Calculations on the β-niobium subcarbide(2-1-12) surface with r2SCAN yield a surface energy of 3.02 J/m2.
With r2SCAN, we obtain for the (0001) surface of Y3Rh2In3 [P-62m] a surface energy of 1.28 J/m2.